{"formula": "Au2CaS3SnTe", "sg": "Cm", "xc": "hybrid DFT (HSE06)", "calculated minimum vertical band gap [eV]": 1.849}
{"formula": "B2InMn2", "sg": "Cmmm", "xc": "hybrid DFT (HSE06)", "electronic DOS in a window of about ±0.4 eV centered on the Fermi energy [states/eV per atom]": 0.219, "Hill-averaged shear modulus G_H [GPa]": 93.89, "E_Hill [GPa]": 245.6, "highest zone-center phonon frequency of the computed cell [1/cm]": 913.1, "Poisson's ratio (Voigt–Reuss–Hill average)": 0.308, "polycrystalline longitudinal sound velocity [km/s]": 6.480}
{"formula": "Al3La3Si2Zn", "sg": "P-62m", "xc": "DFT (PBEsol)", "compression modulus [GPa]": 76}
{"formula": "InS2Sc", "sg": "R-3m", "xc": "MACE-MPA-0+D3(BJ) (machine-learned potential)", "C44 [GPa]": 22.87, "Poisson's ratio (Voigt–Reuss–Hill average)": 0.250, "polycrystalline longitudinal sound velocity [km/s]": 4.478, "polycrystalline transverse sound velocity [km/s]": 2.585, "Debye temperature (elastic) [K]": 306.0}
{"formula": "HgMg3Se4", "sg": "P-43m", "xc": "PBEsol+D3(BJ)", "cell volume per atom [A^3/atom]": 26.6}
{"formula": "BaNi2O7Si2", "sg": "I4/mmm", "xc": "DFT (r2SCAN)", "remark": "not the ground state", "net magnetization [μB/atom]": 0.33}
{"formula": "Mn4STe3", "sg": "R3m", "xc": "PET-OMat-S (machine-learned potential)", "remark": "not the ground state", "wavenumber of the lowest-lying optical phonon at the Brillouin zone centre (negative if imaginary) [1/cm]": 20.97}
{"formula": "AlO6Sr2Ti", "sg": "Fm-3m", "xc": "rSCAN", "remark": "doubtful: it includes the strain energy of another functional's geometry", "E_f [eV/atom]": -3.22}
{"formula": "BaBiO6SrTa", "sg": "Cm", "xc": "hybrid DFT (HSE06)", "cell volume per atom [A^3/atom]": 15.3}
{"formula": "Mo2SSe2Te5W2", "sg": "Pm", "xc": "rVV10", "remark": "doubtful: it relaxed to a cell whose proportions differ from the given one's by over 8%", "cell volume per atom [A^3/atom]": 24.3}
{"formula": "Hf5Pd", "sg": "P4/mmm", "xc": "DFT (LDA)", "electronic DOS in a window of about ±0.2 eV centered on the Fermi energy [states/eV per atom]": 1.037}
{"formula": "CSi5", "sg": "C2/m", "xc": "hybrid DFT (HSE06)", "remark": "doubtful", "calculated minimum vertical band gap [eV]": 0.245}